First-principles data

AM05 gives a neutral vacant magnesium site (7-fold site) in α-Mg3Sb2 (30-atom cell, Mg-rich) (remark: doubtful: it includes the strain energy of another functional's geometry) an E_form of 1.75 eV.
vdW-DF-cx predicts that an atomically thin sheet of H1 O2 Sc1 [Cmc2_1] (1 layer) has a directionally averaged hole effective mass (harmonic mean) of 0.774 mₑ.
r2SCAN predicts that a (110) slab of Heusler TiCo2Mn [Fm-3m] (4.1 Å film) (remark: doubtful) has a N(E) within ~0.2 eV of EF of 0.931 states/eV per atom, a spin polarisation in the vicinity of the Fermi level of -48.38 % and a maximum spin magnetic moment on a single atom of 3.633 Bohr magnetons.
PBEsol gives C1 Ge1 Si5 Sn1 [Amm2] an average distance between C and its 4 nearest neighbours of 2.003 Å.
PBE predicts that a (10-11) slab of Hf3 S3 Sb2 [P-62m] (10.0 Å film) has a theoretical band gap of 0.00 eV.
MACE-MPA-0 (machine-learned potential) predicts that A-type Y2O3 [P-3m1] has a formation energy per atom of -3.64 eV/atom. Experimentally, Y2O3 (cubic, Ia-3) has a formation enthalpy of -455.4 kcal/mol (298 K).
PBEsol predicts that a (001) slab of Ag2 In5 [C2/m] (7.1 Å film) has a mean nearest-neighbour distance of 2.922 Å, a vertical distance between the film's topmost and bottommost nuclei of 6.374 Å and a shortest nearest-neighbor distance of 2.874 Å.
PBEsol predicts that the (010) surface of TiO2 [Pnma] (7.5 Å film) has a theoretical Eg (direct) of 3.363 eV. As measured, bulk TiO2 (anatase, I41/amd) has a smallest direct gap of 3.5 eV.
PBE gives a neutral Ti-on-Hf antisite in Ti3HfCN3 [R3m] (32-atom cell) a N(E) within ~0.4 eV of EF of 0.372 states/eV per atom.
PBEsol gives a (110) slab of Co1 Fe2 Ni2 [I4mm] (5.2 Å film) a N(E) within ~0.2 eV of EF of 1.087 states/eV per atom, a spin polarisation in the vicinity of the Fermi level of -69.30 % and a maximum spin magnetic moment on a single atom of 2.942 Bohr magnetons.
r2SCAN predicts that the (100) surface of ScAu2 [I4/mmm] (7.0 Å film) has a N(E) within ~0.2 eV of EF of 0.478 states/eV per atom.
LDA gives a sheet of InGaSe2 [P-3m1] (3 layers) a theoretical Eg (direct) of 0.805 eV.
HSE03 predicts that Bi1 O2 Te1 Y1 [I4mm] has a theoretical width of the largest electronic gap close to EF of 1.557 eV and a theoretical energy of the lowest unoccupied state relative to the highest occupied state of 1.557 eV.
PBE gives ordered AgBr0.25Cl0.75 [Pm-3m] an average volume per atom of 22.8 Å³ per atom.
rev-vdW-DF2 predicts that a sheet of GeBi2Te4 [R3m] (1 layer) (remark: doubtful) has an ionization potential (IP) of 4.81 eV.
PBE predicts that a (110) slab of In1 N2 Y1 [P4/mmm] (9.5 Å film) has a work function of 3.61 eV.
BLYP predicts that a (001) slab of β-FeB [Pnma] (8.0 Å film) has a net spin moment of 0.92 Bohr magnetons per atom.
WC gives the (110) surface of MnCuCdAl [P4mm] (8.0 Å film) (remark: doubtful: it includes the strain energy of another functional's geometry) a γ_surf of 1.45 J/m2.
LDA gives a (11-20) slab of Ag1 Cr1 Se1 Te1 [R3m] (7.5 Å film) a maximum spin magnetic moment on a single atom of 2.826 Bohr magnetons.
MACE-MPA-0 (machine-learned potential) predicts that ordered TiMo0.25W0.75CN [P3m1] has a bulk modulus B of 291 GPa.
r2SCAN predicts that cobalt on the gallium site (site 1 of 2) in ordered In0.5GaAl0.5O3 [Cm] (1 in 6) has a net spin magnetic moment per cell of 4 Bohr magnetons and a maximum spin magnetic moment on a single atom of 2.766 Bohr magnetons.
PBE gives an atomically thin sheet of ordered FeSe0.25S0.75 (remark: doubtful: the cell and its end members may not have kept one structure) a mixing energy relative to isostructural FeS and FeSe sheets of -3.935 meV atom⁻¹.
PBEsol gives Ag3 Au1 [P-6m2] a N(E) within ~0.4 eV of EF of 0.309 states/eV per atom.
SCAN predicts that W [Im-3m] has a N(E) within ~0.4 eV of EF of 0.435 states/eV per atom.